## Li<sub>2</sub>C<sub>2</sub>O<sub>2</sub>N<sub>8</sub>·4H<sub>2</sub>O (space group No. 2)
DD-r2SCANH results
calculated bandgap energy: 6.35 eV